Task: estimate the r2SCAN+rVV10 result for cubic RbIBr<sub>2</sub> in Pa-3.
Answer: net magnetization 0.00 Bohr magnetons per atom

Task: estimate the r2SCAN+U+rVV10 result for monoclinic CoMoI<sub>5</sub> in C2/m.
Answer: net magnetization 0.00 Bohr magnetons per atom

Q: What does r2SCAN give for La2HgCd2As4 in P3m1?
A: The net magnetization is 0.00 Bohr magnetons per atom.

Task: estimate the PBE result for LiTiNiAl in I-4m2.
Answer: net magnetization 0.00 Bohr magnetons per atom

Q: What does r2SCAN+U give for orthorhombic Sr<sub>2</sub>Co<sub>2</sub>O<sub>5</sub> in Pmmm?
A: The net magnetization is 0.00 Bohr magnetons per atom.

Q: What does r2SCAN+rVV10 give for orthorhombic LuZnScTe<sub>4</sub> in Imma?
A: The net magnetization is 0.00 Bohr magnetons per atom.

Task: estimate the r2SCAN result for tetragonal CaAu<sub>2</sub>Sn<sub>2</sub> in P4/nmm.
Answer: net magnetization 0.00 Bohr magnetons per atom

Task: estimate the r2SCAN result for cubic Sc<sub>4</sub>ReRu<sub>6</sub>As<sub>6</sub> in Im-3m.
Answer: net magnetization 0.00 Bohr magnetons per atom

Q: What does HSE06+D3 give for tetragonal LuOBr in P4/nmm?
A: The net magnetization is 0.00 Bohr magnetons per atom.

Task: estimate the HSE06 result for orthorhombic KNaSO<sub>4</sub> in Ama2.
Answer: net magnetization 0.00 Bohr magnetons per atom

Q: What does r2SCAN+rVV10 give for hexagonal CsScCl<sub>3</sub> in P6<sub>3</sub>/mmc (remark: the magnetic order is undecided)?
A: The net magnetization is 0.00 Bohr magnetons per atom.

Task: estimate the PBE result for PbS in I4mm.
Answer: net magnetization 0.00 Bohr magnetons per atom

Task: estimate the PBE0 result for cubic Cs<sub>2</sub>CaCdH<sub>6</sub> in Fm-3m.
Answer: net magnetization 0.00 Bohr magnetons per atom

Task: estimate the r2SCAN+rVV10 result for LiCaF3 in R3c.
Answer: net magnetization 0.00 Bohr magnetons per atom

Q: What does r2SCAN+rVV10 give for orthorhombic Ba<sub>2</sub>PtI<sub>2</sub> in Pnma?
A: The net magnetization is 0.00 Bohr magnetons per atom.

Task: estimate the r2SCAN result for tetragonal CsLiPbTe<sub>2</sub> in I-4m2.
Answer: net magnetization 0.00 Bohr magnetons per atom

Q: What does PBE give for rhombohedral Cs<sub>2</sub>SrSn<sub>4</sub> in R3m?
A: The net magnetization is 0.00 Bohr magnetons per atom.

Task: estimate the r2SCAN result for monoclinic AlTiTaO<sub>6</sub> in P2.
Answer: net magnetization 0.00 Bohr magnetons per atom

Q: What does r2SCAN+rVV10 give for monoclinic ordered AsSe<sub>0.5</sub>S<sub>0.5</sub> in Pc?
A: The net magnetization is 0.00 Bohr magnetons per atom.

Task: estimate the r2SCAN+rVV10 result for orthorhombic SmAsS in Pnma (remark: 4f moments left out).
Answer: net magnetization 0.00 Bohr magnetons per atom

Q: What does r2SCAN give for orthorhombic CoBeB in Fmmm?
A: The net magnetization is 0.00 Bohr magnetons per atom.

Q: What does r2SCAN give for PdBi in I41/a?
A: The net magnetization is 0.00 Bohr magnetons per atom.

Q: What does PBE give for tetragonal MnBi<sub>2</sub> in I4/mcm?
A: The net magnetization is 1.11 Bohr magnetons per atom.

Q: What does r2SCAN give for hexagonal BeB<sub>2</sub>N<sub>2</sub> in P6<sub>3</sub>/mmc?
A: The net magnetization is 0.00 Bohr magnetons per atom.